Simulation summary

DFT (r2SCAN) run on LaInAs₂O₈ (I4̄) finished: electric field gradient (EFG) Vzz at lanthanum nuclei = -2.80 ×10²¹ V/m², (Vxx − Vyy)/Vzz at the La site = 0.00, modulus of the lanthanum nuclear quadrupole coupling e²Qq/h = 14.0 MHz, highest La NQR frequency = 2.99 MHz, electric field gradient (EFG) Vzz at indium nuclei = 3.63 ×10²¹ V/m², (Vxx − Vyy)/Vzz at the In site = 0.00